Computed values

We ran DFT-LDA on cubic ZrO2 and found that its Γ-point TO mode frequency is 264 cm^-1. When it is measured, the zone-centre TO phonon is 354 cm⁻¹ (fluorite). We ran revPBE+D3 on rock-salt CaSe (Fm-3m, #225) and found that its Γ-point TO mode frequency is 192 cm^-1. Measurements on it find a zone-centre TO phonon of 168 cm⁻¹. When cubic YbTe (Fm-3m, #225) is calculated with rev-vdW-DF2, the Γ-point TO mode frequency is 120 cm^-1. Experimentally, it has a zone-centre TO phonon of 98 cm⁻¹ (IR). We ran vdW-DF-cx on zinc-blende InP and found that its Γ-point TO mode frequency is 295 cm^-1. Experimentally, it has a zone-centre TO phonon of 9.11 THz, or 304 cm⁻¹ (cubic). We ran HSE on CsCl-type TlBr (remark: too near zero to be told from an imaginary frequency) and found that its Γ-point TO mode frequency is 19.7 cm^-1. In experiments on TlBr (Pm-3m), the zone-centre TO phonon is 43 cm⁻¹ (infrared reflectivity oscillator fit). We ran revTPSS on zinc-blende HgSe and found that its Γ-point TO mode frequency is 111 cm^-1. When it is measured, the zone-centre TO phonon is 121 cm⁻¹ (cubic). We ran r2SCAN0 on fluorite EuF2 and found that its Γ-point TO mode frequency is 197 cm^-1. When it is measured, the zone-centre TO phonon is 194 cm⁻¹ (fluorite, 298 K). We ran PET-OMAD, harmonic, on a structure that the potential relaxed and DFT didn't on zinc-blende ZnSe (F-43m) and found that its Γ-point TO mode frequency is 208 cm^-1. In experiments on it, the zone-centre TO phonon is 210 cm⁻¹ (zincblende, 300 K).